[r2SCAN+D4] Na2Cd2F4BrCl (I4mm, no. 107): average volume per atom = 19.6 Å³ per atom
[DFT (r2SCAN)] Y2GeMoO8 (I-4, no. 82): heat of formation = -2.91 eV per atom
[HSE12s] BaSrF2 (R-3m, no. 166), (0001)-plane biaxial strain: +1.5%: average volume per atom = 28.9 Å³ per atom
[MACE-MPA-0 (machine-learned potential)] Zr2VMo (R-3m, no. 166): heat of formation = 0.11 eV per atom
[DFT (r2SCAN)] GaAl7As8 (P3m1, no. 156): crystal density = 3.893 g cm⁻³, average distance from each atom to its closest neighbor = 2.456 Å, a-axis length = 4.005 Å, lattice constant c = 26.35 Å, average of the 4 shortest interatomic distances from the As site = 2.458 Å
[DFT (PBEsol)] Lu2AuCuGe2 (P3m1, no. 156): heat of formation = -0.74 eV per atom
[r2SCAN+rVV10] Na2PbGeTe2Se2 (Fmm2, no. 42): electron effective mass = 0.41 m_e
[HISS] Ca3SeSi2C (Cmmm, no. 65) (remark: doubtful: the cell and its end members may not have kept one structure): energy of mixing ΔE_mix (reference states: Ca3SeC3 and Ca3SeSi3, both in space group Cmmm) = 35.22 meV per atom
[SG4] Cs2LiIrCl6 (Fm-3m, no. 225) (remark: doubtful): hole effective mass (harmonic mean over directions) = 2.426 m_e
[DFT (PBEsol)] BeCd3Te3S (Cm): lowest optical-branch frequency at the BZ center (negative for an imaginary mode) = 43.36 cm-1
[hybrid DFT (HSE06)] Zr2TaN3 (Immm, no. 71) (remark: without LO-TO splitting): highest phonon wavenumber at q = 0 (without LO–TO splitting) = 559 cm-1
[MACE-MPA-0 (machine-learned potential)] Ti4GaO2S (P-6m2, no. 187) (remark: doubtful: it relaxed to a cell whose proportions differ from the given one's by over 8%): heat of formation = -1.70 eV per atom